{"formula": "monoclinic Al1 Br3 Rb1", "sg": "P2₁/c", "case": "window: 120 400", "xc": "r2SCAN", "position of the strongest Raman peak between 120 and 400 cm⁻¹ [1/cm]": 171, "dS/dΩ of the strongest Raman line within 120–400 cm⁻¹ [10⁻⁹ per cm and steradian]": 142.1, "total Raman dS/dΩ (non-LO modes, 120–400 cm⁻¹) [10⁻⁹ per cm and steradian]": 154.5, "integrated intensity of the strongest Raman peak between 120 and 400 cm⁻¹ relative to the whole spectrum [%]": 38, "maximum zone-center phonon frequency without the nonanalytic correction [1/cm]": 472}
{"formula": "rhombohedral Cl3 Ge1 Tl1", "sg": "R-3", "case": "window: 120 400", "xc": "PBE", "position of the strongest Raman peak between 120 and 400 cm⁻¹ [1/cm]": 122, "dS/dΩ of the strongest Raman line within 120–400 cm⁻¹ [10⁻⁹ per cm and steradian]": 728.5, "total Raman dS/dΩ (non-LO modes, 120–400 cm⁻¹) [10⁻⁹ per cm and steradian]": 1414.4, "area fraction of the most intense Raman band in the 120–400 cm⁻¹ range among all bands above 50 cm⁻¹ (excluding longitudinal modes) [%]": 43, "maximum zone-center phonon frequency without the nonanalytic correction [1/cm]": 287}
{"formula": "trigonal Ca5 O18 Ti6 Zn1", "sg": "P3", "case": "window: 120 400", "xc": "r2SCAN", "position of the strongest Raman peak between 120 and 400 cm⁻¹ [1/cm]": 267, "dS/dΩ of the strongest Raman line within 120–400 cm⁻¹ [10⁻⁹ per cm and steradian]": 1454.1, "total Raman dS/dΩ (non-LO modes, 120–400 cm⁻¹) [10⁻⁹ per cm and steradian]": 4397.3, "integrated intensity of the strongest Raman peak between 120 and 400 cm⁻¹ relative to the whole spectrum [%]": 23, "maximum zone-center phonon frequency without the nonanalytic correction [1/cm]": 839}
{"formula": "rhombohedral F6 Pb1 Sr1", "sg": "R-3", "case": "window: 120 400", "xc": "PBEsol", "position of the strongest Raman peak between 120 and 400 cm⁻¹ [1/cm]": 211, "dS/dΩ of the strongest Raman line within 120–400 cm⁻¹ [10⁻⁹ per cm and steradian]": 132.8, "total Raman dS/dΩ (non-LO modes, 120–400 cm⁻¹) [10⁻⁹ per cm and steradian]": 236.9, "integrated intensity of the strongest Raman peak between 120 and 400 cm⁻¹ relative to the whole spectrum [%]": 16, "maximum zone-center phonon frequency without the nonanalytic correction [1/cm]": 502}
{"formula": "NaLa2TaO6", "sg": "P21/c", "case": "window: 120 400", "xc": "PBEsol", "position of the strongest Raman peak between 120 and 400 cm⁻¹ [1/cm]": 181, "dS/dΩ of the strongest Raman line within 120–400 cm⁻¹ [10⁻⁹ per cm and steradian]": 73.7, "total Raman dS/dΩ (non-LO modes, 120–400 cm⁻¹) [10⁻⁹ per cm and steradian]": 293.5, "integrated intensity of the strongest Raman peak between 120 and 400 cm⁻¹ relative to the whole spectrum [%]": 9, "maximum zone-center phonon frequency without the nonanalytic correction [1/cm]": 724}
{"formula": "KSnCl3", "sg": "R3c", "xc": "r2SCAN+rVV10", "remark": "with a line 95% as strong at 138 cm⁻¹", "position of the strongest Raman peak between 120 and 400 cm⁻¹ [1/cm]": 125}
{"formula": "Sb3AsO6", "sg": "P-1", "case": "window: 120 400", "xc": "r2SCAN+rVV10", "position of the strongest Raman peak between 120 and 400 cm⁻¹ [1/cm]": 283, "dS/dΩ of the strongest Raman line within 120–400 cm⁻¹ [10⁻⁹ per cm and steradian]": 783.2, "total Raman dS/dΩ (non-LO modes, 120–400 cm⁻¹) [10⁻⁹ per cm and steradian]": 1529.8, "integrated intensity of the strongest Raman peak between 120 and 400 cm⁻¹ relative to the whole spectrum [%]": 28, "maximum zone-center phonon frequency without the nonanalytic correction [1/cm]": 815}
{"formula": "Rb3Nb3O6(BO3)2", "sg": "P31m", "xc": "r2SCAN", "remark": "with a line 91% as strong at 321 cm⁻¹", "position of the strongest Raman peak between 120 and 400 cm⁻¹ [1/cm]": 216}